compound; symmetry; theory; result
BaGa2Ge2; Cmcm; r2SCAN; "Im ε_inter at ħω = 3 eV 22; Im ε_inter at ħω = 5 eV 6.9"
Co2VSi; P4/mmm; r2SCAN; "Im ε_inter at ħω = 0.5 eV 24; Im ε_inter at ħω = 0.75 eV 29; Im ε_inter at ħω = 1 eV 35; Im ε_inter at ħω = 1.25 eV 31; Im ε_inter at ħω = 1.5 eV 27; Im ε_inter at ħω = 2 eV 23"
CNZr2; C2/c; r2SCAN; "Im ε_inter at ħω = 0.5 eV 30; Im ε_inter at ħω = 0.75 eV 14; Im ε_inter at ħω = 1 eV 4.7; Im ε_inter at ħω = 1.25 eV 2.3; Im ε_inter at ħω = 1.5 eV 3.2; Im ε_inter at ħω = 2 eV 3.1"
CoTiZr; P4/nmm; r2SCAN; "Im ε_inter at ħω = 0.5 eV 28; Im ε_inter at ħω = 0.75 eV 21; Im ε_inter at ħω = 1 eV 19; Im ε_inter at ħω = 1.25 eV 21; Im ε_inter at ħω = 1.5 eV 24; Im ε_inter at ħω = 2 eV 26"
Cr2Ni9Zn; P4/mmm; r2SCAN; "Im ε_inter at ħω = 3 eV 16; Im ε_inter at ħω = 5 eV 5.8"
Al7CaCu2La2; R-3m; r2SCAN; "Im ε_inter at ħω = 3 eV 16; Im ε_inter at ħω = 5 eV 7.0"
AgAu5; Cmmm; r2SCAN; "Im ε_inter at ħω = 3 eV 7.4; Im ε_inter at ħω = 5 eV 4.4"
In6IrMg12; R-3; r2SCAN; "Im ε_inter at ħω = 3 eV 8.6; Im ε_inter at ħω = 5 eV 2.2"
Zr4CO; P2/m; r2SCAN; "Im ε_inter at ħω = 0.5 eV 39; Im ε_inter at ħω = 0.75 eV 29; Im ε_inter at ħω = 1 eV 26; Im ε_inter at ħω = 1.25 eV 22; Im ε_inter at ħω = 1.5 eV 18; Im ε_inter at ħω = 2 eV 16"
NbSnV4; F-43m; r2SCAN; "Im ε_inter at ħω = 3 eV 18; Im ε_inter at ħω = 5 eV 11"
Al2LaRh2; P4/nmm; r2SCAN; "Im ε_inter at ħω = 3 eV 13; Im ε_inter at ħω = 5 eV 5.8"
Ca2Pd4InSi3; P-4m2; r2SCAN; "Im ε_inter at ħω = 0.5 eV 69; Im ε_inter at ħω = 0.75 eV 60; Im ε_inter at ħω = 1 eV 33; Im ε_inter at ħω = 1.25 eV 23; Im ε_inter at ħω = 1.5 eV 17; Im ε_inter at ħω = 2 eV 13"